{"formula": "film of hexagonal NiSb(10-11) on monoclinic Al2O3(100)", "xc": "r²SCAN+rVV10 with HSE06 band edges", "remark": "this method failed a lab check: a barrier's change between two metals on one substrate", "Schottky barrier Φn [eV]": 2.60, "Schottky barrier Φp [eV]": 4.04}
{"formula": "film of trigonal NiTe2(0001) on monoclinic YTaO4(010)", "xc": "r²SCAN+rVV10 with HSE06 band edges", "remark": "this method failed a lab check: a barrier's change between two metals on one substrate", "Schottky barrier Φn [eV]": 1.99, "Schottky barrier Φp [eV]": 3.65}